{"compound": "N absorbed interstitially just under the Sc-terminated ScSi(010) surface", "system": "axes c < a < b, the most weakly bound atom of an adsorbed layer of 5.2 N atoms/nm² (3 per cell), with the others left on the surface, most stable site up to 2.15 Å deep", "method": "rev-vdW-DF2", "remark": "this method missed its lab check on pure metals", "E − E(N on surface) [eV]": 0.44}
{"compound": "Rh(100) with subsurface interstitial N", "system": "least tightly bound of 6 adsorbed N per cell (10.4 per nm²), incorporated at its most favorable site up to 2.15 Å into the slab, with the others kept on the surface", "method": "r2SCAN+rVV10 on rescaled rev-vdW-DF2 geometries", "remark": "the same calculation in rev-vdW-DF2 missed its lab check on pure metals; a whole plane shifted sideways, so it may depend on the slab's size; metastable, as a structure with one of the layer's atoms under the surface lies lower; reference state: metastable, as a structure with two adatoms bonded lies lower", "E − E(N on surface) [eV]": 0.24}
{"compound": "Cu(111) with subsurface interstitial N", "system": "least tightly bound of 3 adsorbed N per cell (5.9 per nm²), incorporated at its most favorable site up to 2.15 Å into the slab, with the others kept on the surface", "method": "RPBE on rescaled rev-vdW-DF2 geometries", "remark": "the same calculation in rev-vdW-DF2 missed its lab check on pure metals; this atom moved to a lower site on the surface, so it may no longer be the most weakly bound; metastable, as a structure with a displaced host atom lies lower; reference state: metastable, as a structure with two adatoms bonded lies lower", "E − E(N on surface) [eV]": 0.50}
{"compound": "Mo(111) with subsurface interstitial N", "system": "least tightly bound of 3 adsorbed N per cell (5.8 per nm²), incorporated at its most favorable site up to 2.15 Å into the slab, with the others kept on the surface", "method": "rev-vdW-DF2", "remark": "this method missed its lab check on pure metals", "E − E(N on surface) [eV]": 1.16}
{"compound": "subsurface interstitial N under the Mo/Si-terminated tetragonal MoSi2(110) surface", "system": "the most weakly bound atom of an adsorbed layer of 9.3 N atoms/nm² (5 per cell), with the others left on the surface, most stable site 2.15 to 4.3 Å deep", "method": "r2SCAN+rVV10 on rescaled rev-vdW-DF2 geometries", "remark": "the same calculation in rev-vdW-DF2 missed its lab check on pure metals; the layer reconstructs the surface, and other reconstructions may be lower; reference state: metastable, as a structure with another adatom moved lies lower", "E − E(N on surface) [eV]": 2.23}
{"compound": "subsurface interstitial N under the Al-terminated Al3Ti(110) surface", "system": "the most weakly bound atom of an adsorbed layer of 10.0 N atoms/nm² (7 per cell), with the others left on the surface, most stable site up to 2.15 Å deep", "method": "RPBE on rescaled rev-vdW-DF2 geometries", "remark": "the same calculation in rev-vdW-DF2 missed its lab check on pure metals; the layer reconstructs the surface, and other reconstructions may be lower; a whole plane shifted sideways, so it may depend on the slab's size; metastable, as a structure with a displaced host atom lies lower; reference state: metastable, as a structure with a displaced host atom lies over 1 eV lower", "E − E(N on surface) [eV]": -0.77}